Computed values

We ran r2SCAN on r2SCAN+rVV10 geometries on a C atom (in C4H9O; bonded to O and 3 C) of the adsorbed product of the step OH* + tBuOH → OtBu* + H2O on OH-terminated anatase TiO2(001) (4.7 terminal OH nm⁻²) (adsorbate coverage of 0.78 per nm²) (remark: the real surface's full reconstruction is left out; the product may have lower forms) and found that its Bader charge of C (ground state) is 0.47 e, its Bader charge of C (with the core hole, counting its charge) is -0.57 e and its adsorbate's gain of Bader electrons with the core hole (which overstates the charge transfer) is 0.21.
When an O atom (neighbours Ga at 1.81 Å (which has 4 O), In at 2.08 Å (5 O), In at 2.26 Å (5 O); 2.54 Å from the defect) at an O vacancy (charge 0; the missing O was bonded to 2 In and 1 Ga; nearest metals Ga at 1.5 Å, In at 1.8 Å, In at 2.3 Å, Ga at 3.4 Å and Ga at 3.4 Å) in amorphous In-Ga-O with In:Ga = 1:2 (spectrum broadened by 1 eV, photon energies calibrated using the experimental ZnO peak) is calculated with r2SCAN with half a core hole (remark: such values missed their lab check; a learned potential made the glass), the onset of the O K-edge absorption (where the cross-section reaches 0.25 Mb) is 530.79 eV, the centroid of the O K-edge absorption (over 528 to 548 eV) is 538.35 eV, the peak energy of the O K-edge absorption (1st of 5 peaks) is 531.7 eV, the peak energy of the O K-edge absorption (2nd of 5 peaks) is 534.4 eV, the peak energy of the O K-edge absorption (3rd of 5 peaks) is 536.6 eV and the peak energy of the O K-edge absorption (4th of 5 peaks) is 540.6 eV.